Calculated properties

crystal	case	theory	remark	result
2×2-reconstructed GaN(0001) surface with N adatoms and H coverage	neutral Zn atom on Ga's site, 1.05 nm² cell	RPBE//r²SCAN+rVV10	r2SCAN+rVV10 missed its lab check; the polar slab has an unscreened field	segregation energy from the fifth atomic layer to the top atomic layer (a covered site) (negative if favourable) 0.36 eV; segregation energy from the fifth atomic layer to the third atomic layer (negative if favourable) -0.46 eV
hydrogen-covered GaN(0001)	neutral Mg atom on Ga's site, H on three top atoms in four, 1.05 nm² cell	rev-vdW-DF2//r²SCAN+rVV10	r2SCAN+rVV10 missed its lab check; includes a rearrangement of the surface; other bonds change too; the polar slab has an unscreened field	segregation energy from the fifth atomic layer to the top atomic layer (a covered site) (negative if favourable) -0.54 eV
2×2-reconstructed GaN(0001) surface with N adatoms and H coverage	neutral Y atom on Ga's site, 1.05 nm² cell	ωB97M-V//r²SCAN+rVV10	r2SCAN+rVV10 missed its lab check	segregation energy from the fifth atomic layer to the top atomic layer (a covered site) (negative if favourable) 0.32 eV; segregation energy from the fifth atomic layer to the top atomic layer (a site that bears an adatom) (negative if favourable) -1.79 eV; segregation energy from the fifth atomic layer to the third atomic layer (negative if favourable) -1.46 eV